trigonal La2O2Se (P-3m1) was studied in r2SCAN meta-GGA, where its formation energy per atom equals -3.40 eV per atom.

Within r2SCAN meta-GGA, ThOTe (P4/nmm) is found to have a formation energy per atom of -2.90 eV per atom.

α-GdB3O6 was studied in r2SCAN meta-GGA, where its formation energy per atom equals -2.94 eV per atom.

Within r2SCAN meta-GGA, tetragonal Y5Al3C4 (P4/mbm) is found to have a formation energy per atom of -0.52 eV per atom.

Zr5PdSb3 (P63/mcm) (no spin) was studied in r2SCAN meta-GGA, where its formation energy per atom equals -0.83 eV per atom.

In the lab, BaCrO4 (Pnma) shows a formation enthalpy of -1446 kJ/mol, or -2.4978 eV/atom (298 K). Within r2SCAN+rVV10, tetragonal BaCrO4 (I41/a) is found to have a formation energy per atom of -2.60 eV per atom.

orthorhombic MgIrSi (Pnma) was studied in r2SCAN meta-GGA, where its formation energy per atom equals -0.76 eV per atom.

triclinic K2Nb3F9 (P-1) was studied in r2SCAN meta-GGA, where its formation energy per atom equals -3.03 eV per atom.

trigonal Hf15Ti16FeAl16 (P-3m1) was studied in r2SCAN meta-GGA, where its formation energy per atom equals -0.33 eV per atom.

Within HSE06 hybrid DFT, cubic Ho3ScO6 (Ia-3) is found to have a formation energy per atom of -3.73 eV per atom.

Within optB86b-vdW, trigonal MoTeSe (P-3m1) is found to have a formation energy per atom of -0.44 eV per atom.

Measurements on Na2ZnO2 (phase not stated) find a formation enthalpy of -188 kcal/mol (298 K). monoclinic Na2ZnO2 (P21/c) was studied in r2SCAN meta-GGA, where its formation energy per atom equals -1.56 eV per atom.